{"formula": "4H-SiC", "case": "(C_Si–Mg_Si) defect complex, 4H polytype, charge 0, spin 1, on the hexagonal site of Si and the quasi-cubic site of Si, about C1 symmetry, nucleus: Si with 4 C at 1.86 to 1.89 Å, 1.86 Å from the atom with the most spin", "xc": "HSE06 hybrid DFT", "remark": "the ground state is unsure; the isotropic part lacks core polarization", "A_iso(²⁹Si) [MHz]": 16.3, "axial spin-dipolar term b of the ²⁹Si A-tensor (A∥ = a_iso + 2b) [MHz]": 0.38}
{"formula": "amorphous In-Ga-Zn oxide (In:Ga:Zn = 2:1:2)", "case": "O atom (neighbours Ga at 2.04 Å (which has 5 O), In at 2.21 Å (6 O), In at 2.27 Å (6 O), In at 2.29 Å (6 O)), defect-free, quenched sample 7", "xc": "HSE06 ΔSCF on r²SCAN geometries", "remark": "not checked against measurements; a learned potential made the glass", "O 1s core-level binding energy shift relative to the O average in the defect-free film [eV]": -0.58}
{"formula": "a-InZnO (In:Zn = 1:2)", "case": "O atom (bonded to 3 In and 1 Zn; 2.70 Å from the defect) at an O vacancy holding one H (charge +1; as H on metal; the missing O was bonded to 5 Zn; nearest metals Zn at 1.9 Å, Zn at 2.0 Å, Zn at 2.1 Å, Zn at 2.4 Å and Zn at 2.5 Å)", "xc": "r2SCAN meta-GGA", "remark": "not checked against measurements; a learned potential made the glass; without the cell's charged background, about 0.2 eV higher per unit of positive charge; with the core hole its sign may differ", "initial-state O 1s core-level binding energy shift relative to the O average in the defect-free film [eV]": 0.17, "change in the atom's initial-state O 1s binding energy on introducing the defect [eV]": -0.07}
{"formula": "reaction Pt(MeCp)(CH3)3* → Pt(MeCp)(CH2)(CH3)2* + H* on Pt(111)", "xc": "harmonic transition-state theory on optB88-vdW//rev-vdW-DF2", "remark": "the same calculation in rev-vdW-DF2 missed its lab check on barriers; an adsorbate's ring lies on the surface, and has nearly left its metal", "log10 of the reverse reaction rate per site in s⁻¹ at unit coverages and 300 °C": -5.3}
{"formula": "rhombohedral MoS₂", "case": "point defect Bi_S, at the 3a Wyckoff position with 3 Mo nearest neighbours, average distance 2.40 Å", "xc": "r²SCAN+rVV10 with HSE06 band edges", "remark": "not converged with the cell's size; spin-orbit coupling matters here, and is left out; this method missed its lab check", "charge-state transition level (0/1-) referenced to the VBM [eV]": 0.22, "charge-state transition level (0/1-) under the CBM [eV]": 1.21}
{"formula": "InGaZnO₄ quenched into the amorphous state at 270 K ps⁻¹", "case": "In atom (with a share of the trapped electrons; neighbours O at 2.14, 2.24, 2.25 and 2.29 Å; nearest metal Ga at 2.77 Å; 2.11 Å from the defect) at an O vacancy holding one H (charge -1; as H on metal; the missing O was bonded to 1 In, 1 Ga and 2 Zn; nearest metals Ga at 1.7 Å, Zn at 1.9 Å, In at 2.1 Å, Zn at 2.2 Å and Zn at 3.4 Å)", "xc": "LAK ΔSCF on r²SCAN geometries", "remark": "not checked against measurements; a learned potential made the glass; metals trap two of the electrons, and in HSE06 such forms are almost never as stable as charge +1; without the cell's charged background, about 0.2 eV higher per unit of positive charge", "In 3d core-level binding energy shift relative to the In average in the defect-free film [eV]": -0.04}
{"formula": "a 6-atom Mg cluster on α-cristobalite SiO2(101) with 4.9 F per nm²", "case": "unreacted with the surface", "xc": "rev-vdW-DF2", "remark": "the same calculation in r2SCAN+rVV10 missed its lab check; the flat form isn't level", "flat-lying to heaped or upright conversion energy [eV]": -0.45}
{"formula": "antipolar orthorhombic Pbca ZrO₂ with a cerium cation fraction of 12.5%", "case": "epitaxially strained to the (001) plane of the polar phase at -2% biaxial strain, in its own lowest-energy orientation, single Zr₂₈Ce₄O₆₄ SQS", "xc": "DFT (PBEsol)", "remark": "not checked against measurements", "calculated bandgap energy (counting any defect levels) [eV]": 2.14}
{"formula": "wurtzite AlN", "case": "(Mg_Al–Y_Al) defect complex, charge 0, spin 1/2, about Cs symmetry, nucleus: N with 3 Al at 1.85 to 1.88 Å and 1 Y at 2.14 Å, 3.7 Å from the atom with the most spin, mean of 2 alike", "xc": "DD-PBE0 on HSE06 geometries", "¹⁴N isotropic hyperfine coupling constant [MHz]": 0.68, "¹⁴N dipolar HFCC A_dip (A∥ = A_iso + 2A_dip) [MHz]": 1.17, "C_Q(¹⁴N) [MHz]": -1.05, "spin-up minus spin-down electron count in the atom's Voronoi cell [electrons]": 0.021}
{"formula": "Zr atom occupying an Ta site in amorphous Cu₅₀Ta₅₀", "case": "unweighted average over sites", "xc": "r2SCAN meta-GGA", "remark": "a learned potential made the glass", "net atomic charge of Zr from Bader analysis [e]": 1.18, "V_Bader(Zr) [Å³]": 14.2, "magnetic moment of Zr [Bohr magnetons]": 0, "d_NN of Zr [angstrom]": 2.58}
{"formula": "2H-MoSe₂", "case": "point defect Agᵢ, chemical potentials referenced to the elemental phases", "xc": "rev-vdW-DF2 with HSE06 band edges", "remark": "a lower state may be missing; not checked against measurements", "defect formation energy at mid-gap [eV]": 1.92, "favoured charge state with the Fermi energy at the middle of the band gap [e]": 1}
{"formula": "2H-WSe₂", "case": "point defect Cl_Se, μ_tot(q = +1) = 0 μB, μ_tot(q = 0) = 1 μB", "xc": "HISS", "remark": "the carrier changes its orbital on the way; such barriers missed their lab check, and real ones can be far lower", "hole capture barrier E_b (classical, CCD, initial charge state q = 0) [eV]": 0.41}
{"formula": "surface-hydroxylated m-HfO₂(-111) (2.3 OH_t and 2.3 OH_br per nm²)", "case": "Hf atom (in C8H18HfO2; bonded to 2 O, and to 3 O of the surface) of the adsorbed product of the step O-H* + O-Hf(OtBu)3* → (O)2Hf(OtBu)2* + tBuOH (earlier: Hf(OtBu)4 binds at O-H and loses OtBu as tBuOH), adsorbed at a surface density of 0.76 × 10¹⁴ per cm²", "xc": "HSE06 ΔSCF on r²SCAN+rVV10 geometries", "remark": "its lab check passed, but had no case like this; the product may have lower forms; less sure for a transition metal in a compound", "Hf 4f7/2 relative binding energy (substrate line set to zero) [eV]": -0.30}
{"formula": "a-GaZnO (Ga:Zn = 2:1)", "case": "O atom (bonded to 2 Ga and 1 Zn; 2.94 Å from the defect) at an O vacancy holding two H (charge +2; as one H on metal and a hydroxyl; the missing O was bonded to 2 Ga and 1 Zn; nearest metals Ga at 1.8 Å, Ga at 1.9 Å, Zn at 3.2 Å, Ga at 3.4 Å and Ga at 3.5 Å)", "xc": "r2SCAN meta-GGA", "remark": "not checked against measurements; a learned potential made the glass; without the cell's charged background, about 0.2 eV higher per unit of positive charge; with the core hole its sign may differ", "initial-state O 1s core-level binding energy shift relative to the O average in the defect-free film [eV]": 0.20, "change in the atom's initial-state O 1s binding energy on introducing the defect [eV]": 0.23}
{"formula": "Cu-for-Co substitution at the fluorite CoSi₂ Σ3 (112)[1-10] STGB", "case": "solute on the Co site 3.2 Å away from the interface plane, boundary area of 1.04 nm² per solute atom", "xc": "r2SCAN meta-GGA", "remark": "not checked against measurements", "impurity segregation energy with respect to a substitutional lattice site in bulk CoSi₂ (negative if bound) [eV]": 0.23}
{"formula": "the aqueous cleavage of the Si-N bond of SiF3-NHSi(OH)3 (a cluster model of silicon nitride) by acid hydrolysis with H3O⁺", "case": "3 further explicit waters, etchant at 1 mol/L, associative path", "xc": "ωB97M-V/SMD//B3LYP-D4", "remark": "this method missed its lab check; ωB97M-V's Si-N barriers are far below those from measured etch rates", "Gibbs energy of activation at 25 °C taken as the largest increase from the reactants or any preceding minimum [kJ/mol]": 57.8, "log10 of the Eyring rate constant per bond (s⁻¹) at 25 °C and 1 M etchant": 2.7, "log_10 of the per-bond second-order Eyring rate constant (M⁻¹ s⁻¹) at 25 °C in the dilute limit": 2.7}
{"formula": "clean Si(111)-(2×2) with adatoms", "case": "reaction SiH2Br2(g) → SiH2Br* + Br* (dissociative adsorption; SiH2Br goes to the Si rest atom and Br to the Si adatom) at an adatom and the nearest rest atom (bare Si and bare Si), lateral cell area of 1.54 nm²", "xc": "transition-state theory on rev-vdW-DF2//r²SCAN+rVV10", "remark": "r2SCAN+rVV10 missed its lab check on barriers; a lower path may exist", "log10(rate/s⁻¹) per free site from the gas at 1 Torr, 400 °C": 2.0, "log10(rate/s⁻¹) per free site from the gas at 1 Torr, 600 °C": 1.9, "log10(rate/s⁻¹) per free site from the gas at 1 Torr, 800 °C": 1.9, "log10(rate/s⁻¹) per free site from the gas at 1 Torr, 1000 °C": 1.9, "log10(k/s⁻¹) from the adsorbed state at 400 °C": 10.0, "log10(k/s⁻¹) from the adsorbed state at 600 °C": 10.6}
{"formula": "beta-Ga2O3", "sg": "C2/m", "case": "Mo on Ga's site, charge 0, spin 3/2, on the Ga site with 6 O at a mean 2.00 Å, about Cs symmetry, nucleus: Mo with 6 O at 2.06 to 2.13 Å, part of the defect and with the most spin", "xc": "r²SCAN on HSE06 geometries", "remark": "transition-metal guests' couplings missed their lab check; the orbital term is left out, and may be large", "isotropic ⁹⁵Mo hyperfine coupling a [MHz]": 85.0, "molybdenum-95 axial hyperfine coupling b (A∥ = a + 2b) [MHz]": 0.93}
{"formula": "amorphous Si3N4 with 4.3 NH2 and 4.3 NH per nm²", "case": "band of the C-H stretch of CH3 bonded to N (the 3rd highest in wavenumber of 3 such; one mode per cell) at the reacting site after the step N-H* + Hf(NMe2)4 → N-Hf(NMe2)3* + HNMe2, 1.2 nm² cell", "xc": "r²SCAN+rVV10", "remark": "not checked against measurements; one small patch, and a learned potential made the glass; the product may have lower forms", "surface-normal component of the infrared intensity per cell [km/mol]": 0.0}
{"formula": "amorphous In-Ga oxide (In:Ga = 1:1)", "case": "O atom (bonded to 1 In and 2 Ga; 3.70 Å from the defect) at an O vacancy holding two H (charge +2; as one H on metal and a hydroxyl; the missing O was bonded to 3 In and 1 Ga; nearest metals In at 2.0 Å, In at 2.2 Å, Ga at 2.4 Å, In at 2.8 Å and In at 3.8 Å)", "xc": "LAK on r²SCAN geometries", "remark": "such values missed their lab check; a learned potential made the glass", "¹⁷O QCC (C_Q) [MHz]": 3.76}
{"formula": "(001) surface of anatase TiO₂, initially clean, following adsorption of 7.0 HF nm⁻²", "case": "removal of one surface atom as TiF4(g), A = 1.28 nm² per surface cell", "xc": "RPBE//r²SCAN+rVV10", "remark": "not checked against measurements; a rebuilt layer, which a real surface needn't reach; an upper bound; the starting surface has a lower form", "energy cost of removal at the easiest site found, with any ligands abstracted from the surface [eV]": 1.81}
{"formula": "Rh(cyclo[CCH₂CH₂CHCHCH₂CH₂CH])(EtC5H4) on Rh(100)", "xc": "rev-vdW-DF2", "remark": "an adsorbate's ring lies on the surface, and has nearly left its metal; some starts fell apart, so it may be short-lived", "d_min(Rh_ads-Rh_surf) [angstrom]": 2.64, "d(C_ads–Rh_surf), shortest [angstrom]": 2.03, "d(H_ads–Rh_surf), shortest [angstrom]": 1.97, "maximum C-C bond length within the adsorbate [angstrom]": 1.55, "largest Rh-C bond length inside the adsorbate [angstrom]": 2.49, "r(C–H) within the adsorbate [angstrom]": 1.14}
{"formula": "MgO", "sg": "Fm-3m", "case": "Cr on Mg's site, net spin 3 μB at charge +1 and 4 μB at charge 0", "xc": "r2SCAN meta-GGA", "remark": "such barriers missed their lab check, and real ones can be far lower", "Marcus barrier for electron capture in charge state +1 [eV]": 0.00, "hole capture barrier E_b (classical, CCD, initial charge state q = 0) [eV]": 1.26, "Marcus hole-capture barrier, q = 0 [eV]": 0.99}
{"formula": "Cl on O's site in amorphous In-Ga-Zn oxide (In:Ga:Zn = 2:3:1)", "case": "at an O site originally bonded to Ga at 1.84 Å, Ga at 1.85 Å, In at 2.16 Å", "xc": "HSE06 (relaxed in HSE06)", "remark": "a learned potential made the glass; not checked against measurements; one site in one model", "Fermi level, counted upwards from the conduction band minimum, at which the ion takes two electrons and parts into a neutral O vacancy and a distant ion (charge +1) [eV]": -0.08}